First-principles data

[r2SCAN] tetragonal Ba2RuFeO6 (space group P4/mmm), P4/mmm ordering, 67% unlike pairs: volume per atom = 12.9 Å3/atom
[MACE-MPA-0 (machine-learned potential)] Ca4RuO6 (space group R-3c), -2.4% uniaxial strain along [0001]: volume per atom = 13.0 Å3/atom
[LDA] Cr4AgZnSe8 (space group F-43m): volume per atom = 19.8 Å3/atom
[SevenNet-l3i5 (machine-learned potential)] tetragonal Ta8Co (space group I4/mmm): volume per atom = 17.4 Å3/atom